First-principles data

substitutional In on the Ta site 0.6 Å below the N-terminated ε-TaN(10$\bar{1}$1) surface, off-site relaxation of In
functional: BEEF-vdW on rescaled rev-vdW-DF2 geometries
remark: the same calculation in rev-vdW-DF2 missed its lab check on pure metals
energy change on replacing one tantalum atom with indium drawn from gaseous InH$_3$ less 3/2 H$_2$, the removed atom going to solid tantalum: -1.08 eV

substitutional I on a top-layer Si site of the Mo/Si-terminated tetragonal MoSi$_2$(110) surface, off-site relaxation of I
functional: RPBE on rescaled rev-vdW-DF2 geometries
remark: the same calculation in rev-vdW-DF2 missed its lab check on pure metals
reaction energy for substituting I for Si, consuming HI(g) and yielding ½ H$_2$(g) and Si(s): -0.42 eV
E$_{segr}$ from a like site at 4.5 Å depth to this site (negative if exothermic): -5.51 eV

tantalum replacing one titanium atom 2.8 Å below the C54 TiSi$_2$(131) surface terminated by silicon and titanium, cell edges a₀ < b₀ < c₀
functional: r²SCAN+rVV10 on rescaled rev-vdW-DF2 geometries
remark: the same calculation in rev-vdW-DF2 missed its lab check on pure metals
ΔE$_{sub}$ (Ta from Ta(s), Ti to Ti(s)): 0.16 eV
E$_{segr}$ from a like site at 4.6 Å depth to this site (negative if exothermic): 0.00 eV